Formula  System  Theory  Remark  min. Si-Ni bond distance [Å]  Largest bonded Si–Ni distance [Å]  r(Si-Si) [Å]  Substrate–adsorbate bond distance d(Si–O) [Å]
clean (010)-oriented NiSi surface (Pnma convention, b shorter than a and c)  surface Si atom (bonded to 4 Ni and Si, and to O of the adsorbate; 0.1 Å above the adsorbate-free surface's top heavy atom) beside reacted AlMe2(OiPr) (split into C4H10AlO (on Ni and Si) and CH3 (on Si)), coverage 0.44 per nm²  r²SCAN+rVV10  the thin slab distorts; the surface is metastable, as it has a lower form; other products may be lower  2.25  2.38  2.48  1.76